Simulation summary

When Br$_6$ClHf$_2$ (C2, monoclinic) (gap: HSE06, wavelength: 589, thickness: 500) is calculated with r2SCAN+rVV10 with independent particles and HSE06's gap, the high-frequency dielectric constant ε$_∞$ in the independent-particle approximation is 4.96.